Computed values

crystal; symmetry; case; theory; remark; result
parallel bilayer van der Waals heterostructure of MgCl2 on SnS2 undergoing interlayer sliding from AbC AbC to AbC BcA; -; stacking listed bottom to top, anions in uppercase, layers strained to a common in-plane lattice constant; HSE06-D3(BJ) on r²SCAN+rVV10 geometries; not checked against measurements; "change in the potential step ΔV = V(vacuum above) − V(vacuum below) -15.8 mV; switchable out-of-plane polarization P_2D (half the absolute change in dipole per area) 0.070 pC/m"
aqueous-phase ligand exchange between [WO(OH)3(H2O)2] and H4SiO4 yielding [WO(H3SiO4)(OH)2(H2O)2] + H2O; -; ligand, in any protonation state: silicate; ωB97M-V/C-PCM//B3LYP-D4 with no outer waters; not checked against measurements, and ωB97M-V/SMD's mean absolute error on binding constants is 9.3 log units; log Keq at 25 °C 3.0
a-HfO2-coated a-Al2O3; -; "O atom (bonded to 1 Al at 1.74 Å and 2 Hf at 2.07 to 2.12 Å; 2.3 Å from the defect's centre; 0.5 Å into the amorphous Al2O3 from the interface) at an O vacancy (charge 0; 1.9 Å into the amorphous Al2O3 from the interface) in a stack"; HSE06 ΔSCF; "atoms' shifts narrowly missed their lab check; one small model of the interface"; O 1s chemical shift from the average binding energy in the bulk-like region of the amorphous Al2O3 in the absence of the defect -0.14 eV
amorphous In-Ga oxide (In:Ga = 3:1); -; "O atom (bonded to 2 In and 2 Ga; 2.83 Å from the defect) at interstitial H (charge -1; as H on metal; nearest metals Ga at 1.7 Å, In at 2.3 Å, Ga at 2.9 Å, Ga at 3.2 Å and In at 3.3 Å)"; DFT-r2SCAN; "not checked against measurements; a learned potential made the glass; usually not the lowest form at this charge; without the cell's charged background, about 0.2 eV higher per unit of positive charge; with the core hole its sign may differ"; "O 1s binding energy shift in the initial-state approximation, relative to the O mean in the pristine film 0.62 eV; ΔEB(O 1s, initial state) with respect to the same site in the defect-free cell 0.14 eV"
cleavage of SiH2I2* into SiHI2* + H* on a CoSi2(111) slab terminated by Si and pre-covered by 6.3 CH2CHCH2 per nm²; -; lateral cell area: 1.12 nm²; harmonic transition-state theory on RPBE//rev-vdW-DF2; "the surface itself rearranges; the layer rearranges into a higher form than its reference, and a lower one may exist; the search may have missed a lower arrangement of the layer; the barrier may be too low, as DFT didn't follow the whole path; may be too fast, as any rise to the separated fragments isn't counted; the reactant is unbound in this method, so this means little"; "lg(k_fwd/s⁻¹) at 200 °C -14.0; lg(k_fwd/s⁻¹) at 300 °C -9.3; lg(k_fwd/s⁻¹) at 400 °C -6.0"
Zr in place of one Rh atom in the top plane of the stepped Rh(211) surface; -; -; r²SCAN+rVV10 on rescaled rev-vdW-DF2 geometries; "the same calculation in rev-vdW-DF2 missed its lab check on pure metals; the slab may have a lower magnetic state"; "formation energy of substitutional Zr on the Rh site (referenced to the elemental solids) -2.75 eV; seg. energy (ref. like site at depth 4.5 Å, negative favors this site) -0.71 eV"
diamond cubic Si; -; Fe–Ga complex (Fe(i)–Ga(Si)), lowest-energy configuration for each charge state; DD-r²SCAN; -; "ε(+/0) − Ev 0.18 eV; ∂(ε(+1/0) − E_VBM)/∂P -11 meV/GPa; pressure coefficient of the (+1/0) transition level relative to the conduction band, as depth below the CBM -6 meV/GPa"
bond scission of adsorbed CH2CHC that gives CHCHC* and H* on iridium (100); -; -; harmonic transition-state theory on RPBE//rev-vdW-DF2; -; "lg(k_fwd/s⁻¹) at 200 °C 7.3; lg(k_fwd/s⁻¹) at 300 °C 8.3; lg(k_fwd/s⁻¹) at 400 °C 9.0; log10 of the backward rate constant in site⁻¹ s⁻¹ at 300 °C and unit coverages 6.6"
(0001) GaN capped with Al2O3; -; "N atom (bonded to 4 Ga at 1.90 to 2.00 Å; 2.5 Å from the defect's centre; 1.6 Å into the GaN from the interface at the Ga face (0001) of GaN) at interstitial H (charge -1; 0.1 Å into the amorphous Al2O3 from the interface at the Ga face (0001) of GaN) in a stack"; PBEsol ΔSCF on HSE06 geometries; "atoms' shifts narrowly missed their lab check; one small model of the interface; the glass has partly ordered"; "N 1s XPS chemical shift relative to the average binding energy inside defect-free GaN -0.88 eV; ΔE_init(N 1s) relative to the mean binding energy inside defect-free GaN -0.92 eV; final-state contribution to the N 1s binding-energy shift relative to the mean line inside defect-free GaN 0.04 eV"
Al4Sb3As; P-43m; F at an interstitial site, alloy with an ordered atomic arrangement; DD-RSH-CAM; "a lower state may be missing; spin-orbit coupling matters here, and is left out; this method missed its lab check"; "ε(+/−) − Ev 0.23 eV; Ec − ε(+/−) 1.24 eV"
the reaction Al(CH3)(Cp)* → Al(Cp)* + CH3* on Al/Cu-terminated η2-CuAl(001) (axes b < c < a); -; -; harmonic transition-state theory on optB88-vdW//rev-vdW-DF2; the same calculation in rev-vdW-DF2 missed its lab check on barriers; "lg(k_fwd/s⁻¹) at 200 °C 8.5; lg(k_fwd/s⁻¹) at 300 °C 9.5; lg(k_fwd/s⁻¹) at 400 °C 10.2; log10 of the backward rate constant in site⁻¹ s⁻¹ at 300 °C and unit coverages 8.3"
Bi3SbTe6; R-3m; interstitial B, an ordered alloy; DD-RSH-CAM; "a lower state may be missing; a charge may not be stable; a further charge may be stable; this method missed its lab check"; most positive stable charge state 3 e
HCl-induced splitting of HfF3-OHf(OH)3 (HfO2 model cluster) at its Hf–O bond under aqueous conditions; -; microsolvated by 3 additional H2O, c(preassociated etchant) = 1 mol/L, entering ligand first adds to the metal center; ωB97M-V/SMD//B3LYP-D4; "this method missed its lab check; the change with temperature is unreliable; the metal has fewer neighbors than in many solids, so may react far more easily than its film; the metal may hold too few waters; ωB97M-V's barriers on metals are below measured ones; forms with a further bridge, which can be much lower, were left out"; "Δ‡G at 80 °C (greatest increase from the reactants or any preceding local minimum) 66.1 kJ/mol; lg(k/s⁻¹) per bond from Eyring theory at 80 °C and c(preassociated etchant) = 1 mol/L 3.1"
bulk CuCl; F-43m; etch reaction CuCl(s) + TMEDA(g) → CuCl(TMEDA)(g) (TMEDA = tetramethylethylenediamine); rev-vdW-DF2//r²SCAN+rVV10; only r2SCAN+rVV10 has a lab check's verdict; overall reaction energy per atom removed 0.13 eV
orthorhombic Sb2S3; -; F dopant on a S site, 4c Wyckoff site, 3 Sb neighbors, mean distance 2.75 Å; r²SCAN+rVV10 with HSE06 band edges; this method missed its lab check on levels; "zero-phonon line (ZPL) for hole capture at q = -1 1.28 eV; Franck–Condon relaxation energy on hole trapping by the -1 charge state 0.73 eV; mean energy of the phonons coupled to hole capture by a centre of charge -1 14 meV; lower limit of the Huang-Rhys parameter for hole capture at q = -1 53.2; crossing-point barrier for nonradiative multiphonon hole capture by the center in charge state -1 0.10 eV; PL FWHM (300 K, hole capture, initial charge -1) 0.46 eV"
amorphous In-Ga-Zn oxide (In:Ga:Zn = 3:1:2); -; "O atom (bonded to 1 In, 1 Ga and 2 Zn; 3.04 Å from the defect) at interstitial H (charge -1; as H on metal; nearest metals Zn at 1.7 Å, In at 1.8 Å, In at 2.8 Å, In at 2.8 Å and Ga at 3.4 Å)"; LAK on r²SCAN geometries; "such values missed their lab check; a learned potential made the glass; usually not the lowest form at this charge"; nuclear quadrupole coupling constant C_Q of ¹⁷O -1.99 MHz